Simulation summary

Hf2Mo (I4/mmm) by OFR2 -> mean density of states in a window of roughly ±0.2 eV centred on E_F 1.357 states/eV per atom, Fermi velocity averaged over the Fermi surface 3.367 10⁵ m/s
V2MnFe (Fm-3m) by GGA-PBEsol -> mean density of states in a window of roughly ±0.2 eV centred on E_F 1.126 states/eV per atom, Fermi velocity averaged over the Fermi surface 2.292 10⁵ m/s, spin polarisation near the Fermi level 40.12 %, highest spin magnetic moment among all atomic sites 0.436 μ_B
Mn1 Os1 Si4 (P4/mmm, tetragonal) by r²SCAN+SOC -> mean density of states in a window of roughly ±0.2 eV centred on E_F 0.367 states/eV per atom
Al6 Ti1 (C2/m, monoclinic) by HSE -> mean density of states in a window of roughly ±0.2 eV centred on E_F 0.503 states/eV per atom
Nb2AlC (R-3m), +3% biaxial strain in the (0001) plane, other dimensions held by optB88-vdW -> mean density of states in a window of roughly ±0.2 eV centred on E_F 0.549 states/eV per atom, Fermi velocity averaged over the Fermi surface 4.098 10⁵ m/s
Lu3 N2 (R3̄m, rhombohedral) by HISS -> mean density of states in a window of roughly ±0.2 eV centred on E_F 0.475 states/eV per atom
Ga2 Pt1 Sr1 (R3̄m, rhombohedral) by r²SCAN+SOC -> mean density of states in a window of roughly ±0.2 eV centred on E_F 0.733 states/eV per atom, Fermi velocity averaged over the Fermi surface 4.285 10⁵ m/s
As2 Ga2 In1 N1 (Imm2, orthorhombic), +1.12% shear strain between [100] and [001] by r²SCAN -> mean density of states in a window of roughly ±0.2 eV centred on E_F 0.045 states/eV per atom, ΔE vs. the undeformed cell 0.441 meV/atom, stress in shear 0.630 GPa
B20 MnSi (P213) by TPSS -> mean density of states in a window of roughly ±0.2 eV centred on E_F 0.532 states/eV per atom, spin polarisation near the Fermi level -63.81 %, highest spin magnetic moment among all atomic sites 1.044 μ_B [measured: ordered moment = 0.4 μB (B20, for Mn, approximate, low-temperature helical phase)]
Ag1 La1 Si1 (I4₁md, tetragonal), on the lattice of LaZnSi by GGA-PBEsol -> mean density of states in a window of roughly ±0.2 eV centred on E_F 0.800 states/eV per atom
CaLa2AlO (P4/mmm) by HSE12s -> mean density of states in a window of roughly ±0.2 eV centred on E_F 0.411 states/eV per atom, Voigt–Reuss–Hill shear modulus 43.48 GPa, Young's modulus (Voigt–Reuss–Hill average) 107.1 GPa, elastic stiffness constant C11 133.6 GPa, elastic stiffness constant C12 30.59 GPa, elastic stiffness constant C13 42.32 GPa
B1 Hf5 N4 (I4/m, tetragonal), at 6 GPa by vdW-DF3-opt1 -> mean density of states in a window of roughly ±0.2 eV centred on E_F 0.250 states/eV per atom
Ti2 Zn1 (P6₃/mmc, hexagonal), on the lattice of Ti2Al by HISS (remark: doubtful: the cells may be in different spin or electronic states, so their differences needn't come from the stated change) -> mean density of states in a window of roughly ±0.2 eV centred on E_F 0.264 states/eV per atom
HfZrB2 (Amm2) by WC -> mean density of states in a window of roughly ±0.2 eV centred on E_F 0.658 states/eV per atom, Fermi velocity averaged over the Fermi surface 3.663 10⁵ m/s
Cu2VS4 (P-42m), +0.8% biaxial strain in the (001) plane by r²SCAN+rVV10 -> mean density of states in a window of roughly ±0.2 eV centred on E_F 0.769 states/eV per atom
CuMo5 (Cmmm), on the lattice of TiMo5 by GGA-PBEsol -> mean density of states in a window of roughly ±0.2 eV centred on E_F 1.234 states/eV per atom
CaRhNiGe2 (I-4m2) by SOGGA -> mean density of states in a window of roughly ±0.2 eV centred on E_F 0.596 states/eV per atom
Ni1 Pd1 Ti5 V1 (Pmm2, orthorhombic) by rVV10 -> mean density of states in a window of roughly ±0.2 eV centred on E_F 1.167 states/eV per atom
Al3 Ni2 (Cmmm, orthorhombic) by r²SCAN -> mean density of states in a window of roughly ±0.2 eV centred on E_F 0.376 states/eV per atom
Au2 Mo1 Ta1 (Cmmm, orthorhombic), on the lattice of TaMoIr2 by r²SCAN-L -> mean density of states in a window of roughly ±0.2 eV centred on E_F 0.899 states/eV per atom, Fermi velocity averaged over the Fermi surface 3.648 10⁵ m/s
Pd1 Rh3 Y4 (P4/mmm, tetragonal) by HSE -> mean density of states in a window of roughly ±0.2 eV centred on E_F 0.392 states/eV per atom, Voigt–Reuss–Hill shear modulus 42.14 GPa, Young's modulus (Voigt–Reuss–Hill average) 112.1 GPa, elastic stiffness constant C11 160.4 GPa, elastic stiffness constant C12 91.79 GPa, elastic stiffness constant C13 75.51 GPa
Hf2 In2 N1 (R3̄m, rhombohedral), at 12 GPa by DFT-LDA -> mean density of states in a window of roughly ±0.2 eV centred on E_F 0.366 states/eV per atom
Sc3Te2Se (P-3m1), -4.5% uniaxial strain along [0001] by optB88-vdW -> mean density of states in a window of roughly ±0.2 eV centred on E_F 0.761 states/eV per atom, ΔE vs. the undeformed cell 8.407 meV/atom, σ_uniaxial (tensile > 0) -2.632 GPa
Ge2 Hg1 Ni1 Y1 (I4̄m2, tetragonal), +0.75% biaxial strain in the (001) plane by GGA-PBEsol -> mean density of states in a window of roughly ±0.2 eV centred on E_F 0.258 states/eV per atom, ΔE vs. the undeformed cell 0.948 meV/atom, ⟨σ_∥⟩ (tension positive) 0.985 GPa